Simulation summary

Calculations on an O atom (neighbours Ga at 1.89 Å (which has 5 O), Zn at 1.94 Å (4 O), Zn at 1.95 Å (4 O); 2.92 Å from the defect) at interstitial H (charge -1; as H on metal; nearest metals Zn at 1.6 Å, Zn at 1.7 Å, In at 2.3 Å, Ga at 3.3 Å and Zn at 3.5 Å) in underdense amorphous InGaZnO₄ of density 5.53 g/cm³ with LAK ΔSCF on r2SCAN geometries (remark: not checked against measurements; a learned potential made the glass; usually not the lowest form at this charge; without the cell's charged background, about 0.2 eV higher per unit of positive charge) yield an O 1s BE shift vs. mean O BE of the defect-free film of -0.37 eV.
Calculations on the vacancy–aluminum complex (VGa–AlGa) in β-Ga₂O₃ (C2/m, no. 12) (charge -3, on the Ga site with 4 O at 1.84 to 1.87 Å, atom: O with 3 Ga at 1.89 to 1.94 Å, 2.0 Å from the defect) with r2SCAN ΔSCF (remark: such values missed their lab check) yield a ΔEB(O 1s) relative to the same site in the perfect lattice of -2.17 eV, an O 1s core-level shift with respect to the site-averaged pristine bulk value of -2.07 eV, an O 1s BE shift due to initial-state effects, relative to the same lattice site in the pristine bulk of -2.26 eV and a screening contribution to the O 1s binding-energy shift with respect to the corresponding site in the pristine crystal of 0.09 eV.
With PBEsol ΔSCF on HSE06 geometries, we obtain for an O atom (bonded to 2 Si at 1.62 to 1.64 Å with an angle of 139°; 3.2 Å from the defect's centre; 1.6 Å into the amorphous SiO2 from the interface) at a Si dangling bond (backed by three Si, a centre of the Pb family) (charge -1; 1.2 Å into the Si from the interface) in a stack of structural model 2 of SiO₂ on (001)-oriented Si (remark: atoms' shifts narrowly missed their lab check; one small model of the interface) an O 1s core-level shift with respect to the mean binding energy in the interior of a-SiO₂ without the defect of -1.32 eV, an initial-state O 1s CLS vs. the mean line of the defect-free a-SiO₂ interior of -0.38 eV and a ΔBE(O 1s), final-state component, w.r.t. avg. BE inside defect-free a-SiO₂ of -0.94 eV.
With r2SCAN ΔSCF, we obtain for an O atom (neighbours In at 2.05 Å (which has 5 O), In at 2.09 Å (5 O), In at 2.17 Å (5 O); 2.78 Å from the defect) at an O vacancy (charge +2; the missing O was bonded to 4 In; nearest metals In at 2.1 Å, In at 2.2 Å, In at 2.9 Å, In at 3.0 Å and In at 3.9 Å) in In₂O₃ in the amorphous phase (remark: not checked against measurements; a learned potential made the glass; without the cell's charged background, about 0.2 eV higher per unit of positive charge) an O 1s BE shift vs. mean O BE of the defect-free film of 0.52 eV.